Calculated properties

crystal & symmetry & case & method & calculated bandgap energy [eV] \\
\hline
TiNbMo4Ru2 & R-3m, No. 166 & (11-20) face, t_film = 4.4 Å & DFT-HSE06 & 0.00 \\